compound & symmetry & system & theory & remark & result \\
\hline
bixbyite In2O3 & Ia-3 & N on O's site next to N on O's site, charge +3, spin 1/2, about C1 symmetry, nucleus: O with 4 In at 2.12 to 2.23 Å, 2.82 Å from the atom with the most spin & r²SCAN on HSE06 geometries & in a test radical the isotropic part was over 25% off the all-electron value & isotropic ¹⁷O hyperfine coupling a -2.06 MHz; axial ¹⁷O hyperfine coupling b (A∥ = a + 2b) -4.17 MHz \\
silicon-doped HfO$_{2}$ in the polar Pca2_1 phase, Si on 6.25% of cation sites & - & single-domain (001) epitaxial film at -1% in-plane biaxial strain, single Hf$_{30}$Si$_{2}$O$_{64}$ SQS, 1 ∥ long axis, 3 ∥ polarization defined relative to the fluorite phase & DFT-PBEsol & not checked against measurements & elastic constant C44 85 GPa; elastic constant C55 63 GPa; elastic constant C66 113 GPa \\
amorphous In-Ga-Zn-O (In:Ga:Zn = 3:1:2) & - & O atom (bonded to 1 Ga and 3 Zn; 3.40 Å from the defect) at interstitial H (charge +1; as a hydroxyl; nearest metals Zn at 2.4 Å, In at 2.7 Å, In at 2.7 Å, In at 2.7 Å and Ga at 3.4 Å) & HSE06 on r²SCAN geometries & such values missed their lab check; a learned potential made the glass & quadrupole coupling C_Q of ¹⁷O -0.90 MHz \\
copper cluster (n = 3) on a bare TiN(100) substrate & - & putative global minimum, unreacted with the surface & r²SCAN+rVV10 & this method missed its lab check & binding energy per atom against isolated adatoms (positive if bound) 0.71 eV; energy to detach one atom as an isolated adatom 1.00 eV; energy per atom relative to the bulk metal 1.47 eV; binding energy per atom against free atoms (positive if bound) 2.66 eV \\